Simulation summary

a-In–Ga–Zn–O with cation ratio In:Ga:Zn = 10:1:1, O atom (bonded to 3 In; 3.47 Å from the defect) at an O vacancy (charge +2; the missing O was bonded to 3 In; nearest metals In at 1.9 Å, In at 2.2 Å, In at 2.6 Å, In at 3.5 Å and In at 3.7 Å)
functional: LAK on r²SCAN geometries
remark: such values missed their lab check; a learned potential made the glass; the structure isn't a minimum in HSE06; includes a lasting rearrangement of the glass
¹⁷O quadrupolar coupling constant C_Q: 4.06 MHz

a-InGaZnO4 at a low density of 5.53 g/cm³, O atom (bonded to 2 In, 1 Ga and 1 Zn; 2.84 Å from the defect) at an O vacancy holding two H (charge +2; as one H on metal and a hydroxyl; the missing O was bonded to 1 In, 1 Ga and 1 Zn; nearest metals Zn at 1.9 Å, In at 2.1 Å, Ga at 2.7 Å, Zn at 3.4 Å and Zn at 3.4 Å)
functional: LAK on r²SCAN geometries
remark: such values missed their lab check; a learned potential made the glass; the sign means little, as η is near 1
¹⁷O quadrupolar coupling constant C_Q: 2.56 MHz

solution-phase exchange [SiO(OH)3]⁻ + C7H6O3 ⇄ [Si(C7H4O3)(OH)3]⁻ + H2O (solvent: water), ligand, in any protonation state: salicylate
functional: PBE0-D3(BJ)/SMD//B3LYP-D4 with no outer waters
remark: not checked against measurements, and ωB97M-V/SMD's mean absolute error on binding constants is 8.1 log units
base-10 logarithm of the equilibrium constant at 25 °C: 4.5

MnP-type RhSi(011) slab in which one Rh atom 0.5 Å below the Si-terminated surface is replaced by Ga, b < a < c setting, Ga relaxes off-site
functional: BEEF-vdW on rescaled rev-vdW-DF2 geometries
remark: the same calculation in rev-vdW-DF2 missed its lab check on pure metals
Ga-on-Rh defect formation energy E_f (chemical potentials: gas-phase GaH3 − 3/2 H2 for Ga, elemental solid for Rh): 0.07 eV

hafnium oxide (HfO2) (P21/c, #14), baddeleyite, a < b < c, β = 100°, uniaxial tensile stress along [100]
functional: r2SCAN meta-GGA
Young's modulus E in the linear elastic regime: 243 GPa

gallium nitride (GaN), S_{N}-V_{Ga} pair, charge -2, atom: S with 3 Ga at 2.24 to 2.25 Å, part of the defect
functional: PBEsol ΔSCF on r²SCAN geometries
remark: such values missed their lab check, which had only other elements
S 2p core-level shift with respect to S_N in the +1 charge state: -1.81 eV

reaction cyclo[C(CH3)CH2CH2CHCH]* → MeCpH* + H* on Ir(211), MeCpH: 1-methylcyclopentadiene
functional: harmonic transition-state theory on rev-vdW-DF2
remark: this method missed its lab check on barriers
log10 of the forward rate constant in s⁻¹ at 200 °C: 12.4
log10 of the forward rate constant in s⁻¹ at 300 °C: 12.4
log10 of the forward rate constant in s⁻¹ at 400 °C: 12.4
log10 of the backward rate constant in site⁻¹ s⁻¹ at 300 °C and unit coverages: 4.7

2×1-reconstructed (100) face of germanium with each row consisting of identically oriented OH–Ge–Ge–H dimers, band of the antisymmetric N-C stretch of CH3 bonded to N (mixed with the skeletal bend at Hf bonded to three N and O; 3 modes per cell) at the reacting site after the step O-H* + Hf(NMe2)4 → O-Hf(NMe2)3* + HNMe2, A_cell = 1.3 nm²
functional: r²SCAN+rVV10
remark: the product may have lower forms
minimum harmonic wavenumber among the band's modes: 1170 cm^-1
harmonic wave number of the uppermost mode in the band: 1181 cm^-1

As-doped Ge (Fd-3m, 8.1×10²⁰ cm⁻³, 1.85 at.% substitutional As), neutral dopants in a periodic supercell, undoped r2SCAN lattice parameters, without SOC, CBM taken at L
functional: LAK on r²SCAN geometries
remark: not checked against measurements; the sampled k-points may miss some valleys
Fermi level position above the CBM (pristine host, same electron density, compensating jellium): 0.397 eV

rutile GeO2 (P42/mnm, #136), C_{i}, optimal growth conditions for doping, C at 0 eV on a chemical-potential scale where the pure element is 0
functional: r²SCAN with HSE06 band edges
remark: a lower state may be missing; not checked against measurements
E_form at the VBM (q = +3): -1.06 eV
E_form at the VBM (q = +2): 0.13 eV
E_form at the VBM (q = 0): 6.80 eV
midgap formation energy: 3.89 eV

bond scission in a free NiCl2(C2H4) molecule to form NiCl2 and C2H4
functional: PBE0-D3(BJ)//ωB97X-D3(BJ)
remark: not checked against measurements
energy required to break the bond at T = 0 K: 0.62 eV

monoclinic (P21/c) Hf0.5Zr0.5O2 with La on 6.25% of the cation sites, Ge on 3.12% of the cation sites and compensating vacancies on 1.56% of the O sites, stress-free, one quasi-random Zr15Hf14La2GeO63 cell
functional: r2SCAN meta-GGA
remark: not checked against measurements
energy relative to the polar orthorhombic Pca2_1 phase: -29.0 meV per formula unit

one adsorbed Cu atom at an A-type step (square microfacet) of Cu(111) with an alternating Cu–Zn step edge
functional: DFT (PBEsol)
remark: the same calculation in r2SCAN+rVV10 missed its lab check on metal adatoms; the added element's arrangement is assumed
E_ads at the step foot (vs. free atom, negative = bound): -3.766 eV

gas-phase reaction Sb(NEt2)3 → SbH(NEt2)2 + EtN=CHMe
functional: ωB97M(2)//PBE0-D3(BJ)
remark: not checked against measurements
ΔH(298 K) of reaction: 90.7 kJ mol⁻¹

gas-phase reaction AlH2(OSiMe3) → AlH + SiMe3(OH)
functional: ωB97M(2)//PBE0-D3(BJ)
remark: not checked against measurements
enthalpy of activation at 298 K (one step): 315.0 kJ mol⁻¹

wurtzite GaN containing 8.33 at.% yttrium relative to total cations, (0001) epitaxial film, +1% biaxial strain, alloy modeled by one Ga44Y4N48 SQS, polarization reversal of 48 formula units along the lowest path found without constraints
functional: HSE06 on r²SCAN+rVV10 geometries
remark: not checked against measurements
energy barrier for polarization reversal: 88.9 meV per formula unit